clean Cu(111), reaction [C2H3O2]* + HfCp2Me2 → Me* + [C2H3O2]Hf(C5H5)2Me* (HfCp2Me2 = bis(cyclopentadienyl)dimethylhafnium) at a full inhibitor layer of acetic acid (bound by AcOH → C2H3O2* + ½ H2; 6.7 per nm²), A = 1.48 nm² per cell | r²SCAN+rVV10 | net Bader charge of the reacting Cu atom at the TS 0.11 e | net Bader charge of the reacting O atom at the TS -1.29 e | net Bader charge of the reacting Hf atom at the TS 2.23 e | net Bader charge of the reacting C atom at the TS -0.31 e